Crystal; Theory; Remark; Result
isolated Pt adatom at the A step of stepped Ir(111) (square microfacet); transition-state theory on RPBE with r2SCAN+rVV10's prefactor; "the same calculation in r2SCAN+rVV10 missed its lab check on barriers; the prefactor is assumed, and may be tenfold off"; "frequency per pathway of exchange descent at the step edge at 25 °C 0.081 s⁻¹; frequency per pathway of exchange descent at the step edge at 100 °C 38 s⁻¹; frequency per pathway of exchange descent at the step edge at 250 °C 43000 s⁻¹; frequency per pathway of exchange descent at the step edge at 400 °C 2.1e+06 s⁻¹"
a single Cu adatom at a B step (with a triangular microfacet) of Ag(111); transition-state theory on r2SCAN+rVV10; "this method missed its lab check on barriers; the prefactor is assumed, and may be tenfold off"; "frequency per pathway of exchange descent at the step edge at 25 °C 2.1e+10 s⁻¹; frequency per pathway of exchange descent at the step edge at 100 °C 5.2e+10 s⁻¹"